Task: estimate the PET-OMat-S (machine-learned potential) result for tetragonal AlCuGa<sub>4</sub>Te<sub>8</sub> (space group P-42m) (remark: without LO-TO splitting).
Answer: top zone-centre optical mode 302 1/cm

Task: estimate the r2SCAN+SOC result for tetragonal Se<sub>4</sub>Ti<sub>5</sub> (space group I4/m) (under 7.5 GPa pressure).
Answer: average DOS within approximately ±0.2 eV of the Fermi level 0.637 states/eV per atom

Task: estimate the hybrid DFT (HSE06) result for Mg2Pb3GeSn2Se8 (space group C2/m).
Answer: unit-cell edge length a 14.45 Å, b 8.356 Å, c lattice constant 8.380 Å, ρ 6.467 g cm⁻³, ⟨d<sub>NN</sub>⟩ 2.898 Å and lattice parameter β (conventional cell) 125.1 deg

Task: estimate the DFT (PBEsol) result for BaPtO3 (space group P6322).
Answer: calculated energy gap 1.98 eV

Task: estimate the DFT (r2SCAN) result for In2AlBN4 (space group Amm2).
Answer: strong-absorption onset (α = 10 μm⁻¹) 2.604 eV, power reflection coefficient at 589 nm 21.70 %, refractive index at 589 nm 2.716, extinction coefficient at 589 nm 0.257, refractive index at 193 nm 2.256 and extinction coefficient at 193 nm 1.205

Task: estimate the DFT (PBEsol) result for IrNi4 (space group I4/mmm).
Answer: average DOS within approximately ±0.2 eV of the Fermi level 1.749 states/eV per atom, spin polarisation of the electronic states near the Fermi level -35.84 %, highest spin magnetic moment among all atomic sites 0.581 μ_B and M<sub>orb</sub> for the most magnetic atomic species 0.033 μ_B

Q: What does DFT (r2SCAN) give for orthorhombic AuGeRhS<sub>4</sub> (space group Imma) ((100) plane strained biaxially by -2.25%, remaining dimensions unchanged) (remark: doubtful: two programs disagree under PBEsol)?
A: The total energy per atom referenced to zero strain is 15.64 meV atom⁻¹.

Task: estimate the DFT (r2SCAN) result for rhombohedral CeIr<sub>3</sub> (space group R-3m) (+1.6% [11-20] uniaxial strain, lateral dimensions fixed).
Answer: ⟨d<sub>NN</sub>⟩ 2.756 Å, d<sub>min</sub>(Ir–first shell) 2.652 Å and maximum distance from Ir to its first-shell neighbors 3.472 Å

Task: estimate the PET-OMAD-S+D3(BJ) (machine-learned potential) result for monoclinic C<sub>10</sub>H<sub>6</sub>Ga<sub>2</sub>F<sub>4</sub>N<sub>4</sub> (space group C2/m) ([001] axis strained uniaxially by +3%).
Answer: volume 11.5 A^3/atom

Task: estimate the LAK result for monoclinic AlAs<sub>7</sub>Ga<sub>6</sub>InSb (space group Cm) ([001] axis strained uniaxially by -1%).
Answer: CBM effective mass 0.09 m_e

Q: What does DD-RSH-CAM give for rhombohedral FeNi<sub>2</sub>O<sub>6</sub>Ta (space group R3)?
A: The highest spin magnetic moment among all atomic sites is 4.309 μ_B.

Task: estimate the DFT (r2SCAN) result for LaNi2Ge (space group Cmcm) (+1.6% biaxial strain in the (001) plane).
Answer: unit-cell edge length a 4.147 Å, b 17.63 Å, c lattice constant 3.974 Å, ρ 7.521 g cm⁻³, ⟨d<sub>NN</sub>⟩ 2.555 Å and d<sub>min</sub>(Ge–first shell) 2.365 Å

Q: What does rev-vdW-DF2 give for trigonal BSe (space group P-3m1)?
A: The strong-absorption onset (α = 10 μm⁻¹) is 3.194 eV, the power reflection coefficient at 589 nm is 25.76 %, the refractive index at 589 nm is 3.061, the extinction coefficient at 589 nm is 0.000, the refractive index at 193 nm is 2.090 and the extinction coefficient at 193 nm is 2.702.

Task: estimate the TPSSh result for monoclinic CdLi<sub>2</sub>O<sub>4</sub>Pb (space group P2/m).
Answer: calculated energy gap 1.50 eV

Task: estimate the SevenNet-l3i5 (machine-learned potential) result for triclinic AgMgSe<sub>4</sub>Zn<sub>2</sub> (space group P1).
Answer: E − E(I-42m ordering) 0.473 meV atom⁻¹

Task: estimate the vdW-DF result for trigonal AlCo<sub>8</sub>Nb<sub>2</sub>Ni (space group P3m1).
Answer: net magnetization 0.25 μB per atom